near-interface trivalent silicon (two N back bonds, one O back bond), Si2N2O on Si(001), 3.5 Å into the amorphous Si2N2O from interface 1, total charge 0, reaction: Si-H + HF → Si-F + H2 by HSE (remark: one path at one site in one model; not checked against measurements) => IS energy vs. isolated neutral passivated site + HF(g) 0.13 eV, energy of the transition state with respect to a lone neutral passivated site and a free HF molecule 1.64 eV, reaction energy for infinitely separated reactants and products -1.10 eV
dangling bond of N3≡Si• type near the Si3N4 interface with both polar faces of GaN, 1.0 Å into the amorphous Si3N4 from interface 2, the N face, (000-1), of GaN against Si3N4, total charge 0, reaction: Si-H + HF → Si-F + H2 by RPBE (remark: one path at one site in one model; not checked against measurements) => IS energy vs. isolated neutral passivated site + HF(g) 0.07 eV, energy of the transition state with respect to a lone neutral passivated site and a free HF molecule 1.95 eV, relative energy of the final state (zero = neutral passivated site alone + HF gas) 0.44 eV, reaction energy for infinitely separated reactants and products -1.09 eV
near-interface dangling-bond defect on a Si atom bonded to three O atoms, in SiO2 on (001) silicon (model 3), 3.6 Å into the amorphous SiO2 from interface 2, total charge 0, reaction: Si-H + HF → Si-F + H2 by r2SCAN+rVV10 (remark: one path at one site in one model; not checked against measurements) => IS energy vs. isolated neutral passivated site + HF(g) -0.59 eV, relative energy of the final state (zero = neutral passivated site alone + HF gas) -1.54 eV, reaction energy for infinitely separated reactants and products -1.52 eV
Si4O5N2 on Si(001), Si dangling bond (backed by three Si, a model of the Pb1 centre) near the interface, 1.0 Å into the Si from interface 2, total charge 0, reaction: Si-H + HF → Si-F + H2 by HISS (remark: one path at one site in one model; not checked against measurements) => IS energy vs. isolated neutral passivated site + HF(g) 0.43 eV, energy of the transition state with respect to a lone neutral passivated site and a free HF molecule 1.97 eV, relative energy of the final state (zero = neutral passivated site alone + HF gas) 0.00 eV, reaction energy for infinitely separated reactants and products -0.61 eV
a Ga dangling bond (backed by three N) near the interface of Al2O3 on Al0.25Ga0.75N(0001), 0.9 Å into the Al0.25Ga0.75N from interface 1, the Ga face, (0001), of Al0.25Ga0.75N against Al2O3, total charge 0, reaction: Ga-H + HF → Ga-F + H2 by HSE (remark: one path at one site in one model; an end point may not be fully relaxed; not checked against measurements) => IS energy vs. isolated neutral passivated site + HF(g) 0.66 eV, energy of the transition state with respect to a lone neutral passivated site and a free HF molecule 0.99 eV, reaction energy for infinitely separated reactants and products -0.82 eV
dangling bond of N3≡Si• type near the Si3N4 interface with both polar faces of Al0.25Ga0.75N, 5.1 Å into the amorphous Si3N4 from interface 2, the N face, (000-1), of Al0.25Ga0.75N against Si3N4, total charge 0, reaction: Si-H + HF → Si-F + H2 by r2SCAN+rVV10 (remark: one path at one site in one model; not checked against measurements) => IS energy vs. isolated neutral passivated site + HF(g) -0.17 eV, energy of the transition state with respect to a lone neutral passivated site and a free HF molecule 1.52 eV, relative energy of the final state (zero = neutral passivated site alone + HF gas) 0.83 eV, reaction energy for infinitely separated reactants and products -1.40 eV
Ga dangling bond with two As and one O back-bond near the Al2O3/Ga-terminated GaAs(001) interface, 0.8 Å into the GaAs from interface 1, the upper cation-terminated (001) face of GaAs against Al2O3, total charge 0, reaction: Ga-H + HF → Ga-F + H2 by r²SCAN (remark: one path at one site in one model; the start is hardly a minimum; not checked against measurements) => IS energy vs. isolated neutral passivated site + HF(g) 0.78 eV
silicon dangling bond back-bonded to three oxygen atoms near the interface of SiO2 with Si0.75Ge0.25(001) coherently strained to Si, 3.6 Å into the amorphous SiO2 from interface 2, total charge 0, reaction: Si-H + HF → Si-F + H2 by HSE (remark: one path at one site in one model; not checked against measurements) => IS energy vs. isolated neutral passivated site + HF(g) -0.32 eV, energy of the transition state with respect to a lone neutral passivated site and a free HF molecule 1.42 eV, reaction energy for infinitely separated reactants and products -1.29 eV